Calculated properties

NiPt [P3m1], +1.6% biaxial strain in the (11-20) plane; MEAM (force field); ΔE vs. the undeformed cell 6.734 meV atom⁻¹; average of the two in-plane principal stresses (tension taken as positive) 5.030 GPa
Mn3Co2O5 [R-3m], -1.5% biaxial strain in the (11-20) plane; rigid-ion Morse (force field); ΔE vs. the undeformed cell 4.098 meV atom⁻¹; average of the two in-plane principal stresses (tension taken as positive) -4.301 GPa